Calculated properties

Calculations on BeZn2Se2Te [P3m1] with SCAN0 yield a computed band gap of 3.34 eV. With DFT (r2SCAN), we obtain for Ca5Au4Mg [P4/mmm] (+1.2% uniaxial strain along [001]) a computed band gap of 0.00 eV. With DFT (LDA), we obtain for SrPbH2O2ClBr [P3m1] (+1.6% uniaxial strain along [11-20], other dimensions held) an electron effective mass of 0.45 electron masses. With DFT (r2SCAN), we obtain for Li2InGaSe4 [I-42m] a bulk modulus of 17 GPa. With DFT-PBEsol, we obtain for Li2Ta2SeS3 [P3m1] a lattice constant a of 3.350 Å, a lattice constant c of 13.04 Å, a density of 7.223 g/cm³ and a mean distance to the nearest neighbour of 2.502 Å. With r²SCAN+D3(BJ), we obtain for TiSe2 [P63mc] (-0.8% biaxial strain in the (0001) plane) a strain normal to the (0001) plane of 0.423 %. With PBEsol+SOC, we obtain for PbVO3 [P21/m] (spins alternating (010) planes) (remark: doubtful: it includes the strain energy of another functional's geometry) an energy relative to the ferromagnetic start of 19.48 meV per V atom. Calculations on RhGe2 [Fm-3m] with DFT (r2SCAN) yield a density of states within about 0.2 eV of the Fermi level of 0.377 states/eV per atom, a mean Fermi velocity of 7.982 10⁵ m/s, a shear modulus (Hill average) of 19.44 GPa, a Young's modulus (Hill average) of 55.74 GPa, an elastic constant C11 of 160.0 GPa and an elastic constant C12 of 129.6 GPa. Calculations on Mo5Ag3Ni2 [Cm] (at 10 GPa) with DFT (r2SCAN) yield a volume of 14.4 Å³ per atom. Calculations on Mn2Cu3Ge [P6_3/mmc] with MS2 (remark: not the ground state) yield a density of states within about 0.4 eV of the Fermi level of 0.525 states/eV per atom, a spin polarisation near the Fermi level of -38.22 % and a largest spin moment on one atom of 3.894 μB. Calculations on Cs2ReF6 [P-3m1] (-0.75% biaxial strain in the (0001) plane) with DFT (r2SCAN) yield a largest spin moment on one atom of 2.567 μB, an energy relative to the unstrained cell of 0.568 meV/atom and a mean in-plane stress, positive in tension of -0.376 GPa. Calculations on C10H10Cl2CdN6O2 [P-1] with rVV10 (remark: doubtful) yield a hole mass (harmonic mean over directions) of 2.745 m_e.